Compound  Symmetry  System  Theory  Mean density of states in a window of roughly ±0.2 eV centred on EF [states/eV per atom]  Spin polarization P close to the Fermi level [%]  Largest single-site spin moment (m_max) [μ_B]
CoAl2  P-3m1, trigonal  (10-10) face, thickness t = 7.1 Å  DFT (PBE)  0.763  -41.24  1.549